When Ag4Cd2SnPbTe8 (space group Amm2) is calculated with r2SCAN meta-GGA, the density is 6.052 g/cm³, the mean distance to the nearest neighbour is 2.789 Å, the lattice constant a is 9.186 Å, the lattice constant b is 9.186 Å, the lattice constant c is 13.03 Å and the mean distance from Sn to its 4 nearest neighbours is 2.806 Å.

We ran DFT (PBEsol) on Fe3Co3Ni (space group P1) and found that its lattice constant a is 2.418 Å, its lattice constant b is 3.935 Å and its lattice constant c is 8.261 Å.

We ran DD-r²SCANH on Si substituting for Al (site 2 of 4) in GaAl7P8 (space group P-42m) (1 in 14) and found that its computed widest gap near the Fermi level is 1.999 eV and its computed gap between filled and empty levels is 0.000 eV.

When a neutral zirconium vacancy (V<sub>Zr</sub>) (site 1 of 3) in Zr<sub>8</sub>CO<sub>3</sub> (space group C2/m, No. 12) (36 atoms per supercell, pure elements as reference) is calculated with r2SCAN meta-GGA, the formation energy is 3.51 eV.

When Hf<sub>2</sub>Sn<sub>2</sub>S<sub>5</sub>Se<sub>3</sub> (space group P3m1, No. 156) is calculated with HSE06+D3(BJ), the computed widest gap near the Fermi level is 1.317 eV and the computed gap between filled and empty levels is 1.317 eV.

We ran r2SCAN meta-GGA on Bi substituting for Te (next to 1 Hg, 1 Mg and 2 Zn) in Mg2HgZnTe4 (space group Pm) (1 in 16) and found that its substitution energy is 1.95 eV.

When neutral hydrogen in an interstitial position (H<sub>i</sub>) in CsCdN<sub>3</sub>O<sub>6</sub> (space group R3, No. 146) (33 atoms per supercell, pure elements as reference) is calculated with r²SCAN+D3(BJ), the formation energy is 0.64 eV.

We ran BEEF-vdW on substitutional scandium on the titanium site (Sc<sub>Ti</sub>) in TiTa<sub>2</sub>W<sub>5</sub> (space group I4/mmm, No. 139) (on 1 of 4 sublattice sites) and found that its substitution energy is 1.19 eV.